Simulation summary

According to DFT (PBE), W2C (P-31m) (+2.4% biaxial strain in the (10-10) plane, other dimensions held) has a calculated bandgap energy of 0.00 eV. Experiment gives unstrained W2C (hexagonal) a band gap of 0 eV (a metal, no gap).